First-principles data

At the DFT (PBEsol) level, the band of the Si-O stretch of OH bonded to Si (the higher in wavenumber of 2 such; one mode per cell) at the reacting site after the step O-H* + O-Hf(OH)3* → (O)2Hf(OH)2* + H2O (earlier: HfCl4 binds at O-H and loses Cl as HCl, then H2O replaces the grafted group's Cl with OH, releasing HCl (three times)) on OH-terminated amorphous SiO₂ (4.1 OH nm⁻²) (cell area 1.5 nm²) (remark: such values missed their lab check in r2SCAN+rVV10; one small patch, and a learned potential made the glass; the product may have lower forms) shows a harmonic vibrational wavenumber ν̃ of 1060 cm-1.